| compound | symmetry | case | theory | calculated band gap E_g [eV] |
|---|---|---|---|---|
| AlBN2 | Amm2 | - | HSE06@PBE | 4.3 |
| ScAlN2 | P4/mmm | +1% uniaxial strain along [100] | GW (G0W0@PBE) | 1.7 |